First-principles data

Within hybrid DFT (HSE06), Ge substituting for Si (next to 8 Fe and 2 Si) in Fe5Si3 [I4/mcm] (1 in 12) is found to have an electronic density of states near the Fermi level (within about 0.4 eV) of 0.263 states/eV per atom, a spin polarization near the Fermi level of -26.47 %, a M_tot per cell of 40.34 Bohr magnetons and a largest single-site spin moment (m_max) of 2.345 Bohr magnetons.

Within DFT (r2SCAN), Mn4Fe8CoNi [C2] is found to have an electronic density of states near the Fermi level (within about 0.4 eV) of 0.699 states/eV per atom, a spin polarization near the Fermi level of -57.08 %, a largest single-site spin moment (m_max) of 3.632 Bohr magnetons and a mixing energy relative to Mn2Fe4Co and Mn2Fe4Ni in the Imm2 structure of 3.608 meV per atom.

Within TM, the point defect Bi(Sn) in TlSnCl3 [P-1] (1 in 6) is found to have a M_tot per cell of 1 Bohr magnetons and a largest single-site spin moment (m_max) of 0.423 Bohr magnetons.

Within HISS, BaHfS3 [Cmcm] (remark: doubtful) is found to have a CBM effective mass of 0.49 mₑ.

Within DFT (r2SCAN), Ca3Co4Ga2 [C2/m] is found to have a minimum atomic pair distance r_min of 2.362 Å.

Within hybrid DFT (HSE06), Hf2N [Pnnm] (remark: doubtful: it includes the strain energy of another functional's geometry) is found to have a ΔHf of -1.28 eV/atom.

Within DFT-LDA, the point defect As(Se) (site 2 of 5) in ordered Cd0.875Zn0.125Se0.625Te0.375 [Pm] (1 in 10) (remark: doubtful: it includes the strain energy of another functional's geometry) is found to have a substitution energy E_sub of 1.63 eV.

Ni10HgAu [C2/m] was studied in DFT (r2SCAN), where its electronic density of states near the Fermi level (within about 0.4 eV) equals 1.045 states/eV per atom, its spin polarization near the Fermi level equals -68.96 % and its largest single-site spin moment (m_max) equals 0.758 Bohr magnetons.